First-principles data

Measurements on IRb (Fm-3m) find an electron mass of 0.72 m_e (polaron mass, cyclotron resonance). rock-salt IRb (No. 225) was studied in PBE+SOC, where its mean electron mass equals 0.34 electron masses. Within r2SCAN meta-GGA, Pt4Pd3NiSi8 (Pm) is found to have a density of states within about 0.4 eV of the Fermi level of 0.249 states/eV per atom. CsCl-type CuZr (+2% biaxial strain in the (111) plane) was studied in DFT (PBE), where its volume equals 17.9 Å³ per atom. Within optB86b-vdW, orthorhombic C5GeSi6 (No. 25) is found to have a density of states within about 0.4 eV of the Fermi level of 0.079 states/eV per atom. ScGaN2 (P3m1) (+3% biaxial strain in the (11-20) plane, other dimensions held) was studied in DFT (PBE) (remark: doubtful), where its hole mass (harmonic mean over directions) equals 0.967 m_e. SnSe2 (P-3m1) (on the lattice of PtSe2) was studied in PBE+D3(BJ), where its density of states within about 0.2 eV of the Fermi level equals 0.326 states/eV per atom and its mean Fermi velocity equals 7.104 10⁵ m/s. Experimentally, S2W (R3m) has an optical gap of 2.07 eV (3R). Within DFT-LDA, 3R-S2W is found to have a calculated band gap of 0.95 eV. Within DFT (PBE), monoclinic LaO7ScSi2 (No. 5) (remark: doubtful) is found to have a hole mass (harmonic mean over directions) of 2.029 m_e.